Simulation summary

HSE06 ΔSCF run on orthorhombic Hf0.5Zr0.5O2(100)/amorphous SiO2 stack, Zr atom (bonded to 1 H at 1.88 Å and 8 O at 2.11 to 2.62 Å; bonded to the added H; 4.0 Å into the orthorhombic Hf0.5Zr0.5O2 from the interface) at interstitial H (charge -1; 4.2 Å into the orthorhombic Hf0.5Zr0.5O2 from the interface) in a stack (remark: atoms' shifts narrowly missed their lab check; one small model of the interface; the alloy is an ordered stand-in) finished: Zr 3d core-level shift relative to the same atom in the defect-free structure = -0.61 eV
ωB97M-V/SMD//B3LYP-D4 run on the aqueous cleavage of the Si-N bond of Si(OH)3-NHSi(NH2)3 (a cluster model of silicon nitride) by water (helped by H3PO4), 3 further explicit waters, etchant at 1 mol/L, associative path (remark: this method missed its lab check) finished: ΔGRC relative to isolated reactants (T = 25 °C) = -24.3 kJ/mol, ΔG of TS1 for Si-O bond formation at 25 °C with respect to the separate reactants = 23.6 kJ/mol, ΔG for forming the first intermediate, an adduct, from the separate reactants at 25 °C = 19.9 kJ/mol, G(INT2, adduct) − G(separated reactants) at 25 °C = 39.4 kJ/mol, G_rel of the 3rd TS (H transfer, T = 25 °C, zero at separated reactants) = 41.4 kJ/mol, relative free energy ΔG of the adduct INT3 at 25 °C with the separated reactants as reference = 12.1 kJ/mol
PBEsol ΔSCF on r²SCAN geometries run on alpha-quartz germania [#152], V_O–Hf_Ge pair, charge +2, atom: O with 1 Ge at 1.74 Å and 1 Hf at 1.97 Å, 1.9 Å from the defect (remark: such values missed their lab check) finished: O 1s BE shift vs. pristine crystal = 0.29 eV
r²SCAN on HSE06 geometries run on wurtzite aluminum nitride [#186], Zn_Al–C_N pair, charge -1, spin 1/2, about C3v symmetry, nucleus: Al with 4 N at 1.85 to 1.90 Å, 3.74 Å from the atom with the most spin, mean of 6 alike (remark: the isotropic part lacks core polarization) finished: isotropic hyperfine parameter a for ²⁷Al = -1.38 MHz, b(²⁷Al) = (A∥ − A_iso)/2 = 0.32 MHz
rev-vdW-DF2//r²SCAN+rVV10 run on α-AlF3, (11-20) surface, ligand transfer F* + AlCl(CH3)2 → CH3* + AlFCl(CH3), which hands CH3 to a top Al atom (originally bonded to 5 F), 1.39 nm² cell (remark: r2SCAN+rVV10 missed its lab check on barriers; a higher saddle may lie on the way; a lower path may exist) finished: activation barrier relative to the adsorbed state = 0.42 eV, saddle-point energy relative to the separated reactants = -1.58 eV, reverse barrier height referenced to the adsorbed products = 0.61 eV
HSE06 ΔSCF on r²SCAN+rVV10 geometries run on Si(111) surface with each outermost Si atom capped by one Cl atom, F atom (bonded to Si of the surface; F-surface Si 1.57 Å; one of 2 alike) of reacted ClF3 (split into Cl (on Si), 2 × F (on Si) and Cl2FSi (with Cl2Si from the slab, with no bond to the surface)), coverage 0.87 per nm² (remark: other products may be lower) finished: binding energy Eb of the fluorine 1s level with respect to the vacuum level of the surface without adsorbates (calibrated to one measured line) = 692.60 eV
HSE06 run on 4H-SiC [P63mc], Mg on Si's site next to Si on C's site, on the quasi-cubic site of C and the quasi-cubic site of Si, net spin 0 μB at charge 0 and 1 μB at charge -1 (remark: such values missed their lab check) finished: emission FWHM at 0 K for electron capture in charge state 0 = 0.36 eV, emission FWHM at 0 K for hole capture in charge state -1 = 0.33 eV
r²SCAN ΔSCF run on zinc-blende gallium arsenide, Te_As–Ga_As pair, charge -1, atom: Te with 4 Ga at 2.64 to 2.74 Å, part of the defect (remark: such values missed their lab check, which had only other elements; one k-point can split like atoms by about 0.3 eV) finished: Te 3d BE shift referenced to the tellurium-on-arsenic defect with charge +1 = -0.57 eV, initial-state term of ΔEB(Te 3d) (reference: Te on the As site, defect charge +1) = -0.56 eV, final-state relaxation contribution to the Te 3d BE shift (reference: Te on the As sublattice at charge +1) = -0.01 eV
RPBE ΔSCF on r²SCAN+rVV10 geometries run on Ru(0001), with a full layer of H in fcc hollows, N atom (bonded to 2 H and C, and to Ru of the surface) of intact adsorbed MeNH2, coverage 0.99 per nm² (remark: its lab check passed, but had no case like this) finished: EB(N 1s) (EF = 0, calibrated to one experimental line) = 399.63 eV
HSE06 run on β-gallium(III) oxide [#12], V_Ga–S_O pair, charge 0, spin 1/2, on the Ga site with 4 O at a mean 1.84 Å and the O site with 3 Ga at a mean 1.87 Å, about C1 symmetry, nucleus: S with 1 O at 1.60 Å and 1 Ga at 2.30 Å, part of the defect and with the most spin (remark: a lower, rearranged state exists; the isotropic part lacks core polarization) finished: ³³S hfcc a_iso = 120 MHz, uniaxial hyperfine constant (A∥ − a)/2 of sulfur-33 = 62.5 MHz
LAK + Landauer transport run on N-decorated Σ7(321)/[-111] STGB in bcc-W, interstitial, 2.66 solute atoms per nm² (remark: the same calculation in r2SCAN missed its lab check on pure metals' clean boundaries; may not be converged) finished: excess specific resistance relative to the clean boundary = 0.25 fΩ m², AR = 1.63 fΩ m², R̄ = 54.1 %, Landauer conductance divided by cross-sectional area = 0.3322 ×10¹⁵ S/m²
HSE06 run on amorphous Al2O3 on amorphous In3GaZn2O8, O atom (bonded to 2 Ga at 1.81 to 1.91 Å and 1 Zn at 1.94 Å; 2.7 Å from the defect's centre; 2.3 Å into the amorphous In3GaZn2O8 from the interface) at an O vacancy with added NH (charge +3; spin moment 1 μB; 1.0 Å into the amorphous In3GaZn2O8 from the interface) in a stack (remark: one small model of the interface; includes a wider rearrangement of the stack; atoms move off their sites) finished: oxygen partial atomic charge (IAO scheme, ground state) = -0.91 e
HSE06 run on stibnite Sb2S3 [Pnma], Cd on Sb's site, on the 4c site with 6 S neighbours at a mean 2.84 Å (remark: not checked against measurements) finished: (+/−) charge transition level above the VBM = 0.50 eV, (+/−) charge transition level below the CBM = 1.33 eV
PBEsol on HSE06 geometries run on monoclinic hafnia, W_Hf–S_O pair, charge +1, spin 1/2, on the O site with 4 Hf at a mean 2.20 Å, about C1 symmetry, nucleus: O with 1 W at 1.95 Å and 2 Hf at 2.10 Å, 1.95 Å from the atom with the most spin (remark: the sign means little, as η is near 1) finished: ¹⁷O nuclear quadrupole coupling e²Qq/h = -1.79 MHz
r2SCAN run on am-In2O3, In atom (neighbours O at 2.14, 2.15, 2.16, 2.18 and 2.34 Å; H at 1.96 Å; nearest metal In at 3.25 Å; 1.96 Å from the defect) at an O vacancy holding two H (charge +2; as one H on metal and a hydroxyl; the missing O was bonded to 4 In; nearest metals In at 2.1 Å, In at 2.1 Å, In at 2.4 Å, In at 2.6 Å and In at 3.5 Å) (remark: such values missed their lab check, which had only other elements; a learned potential made the glass) finished: C_Q(¹¹⁵In) = 137 MHz, electric field gradient asymmetry parameter = 0.51
HSE06+rVV10 on r²SCAN+rVV10 geometries run on one Cd atom on free-standing monolayer 1T-PtS2 with two S vacancies, one in each face and as close as they can be, where it lands, in a periodic sheet of 46 atoms finished: HOMO energy relative to the vacuum level on the atom's side = -5.72 eV, absolute LUMO level on the vacuum scale, atom side = -4.75 eV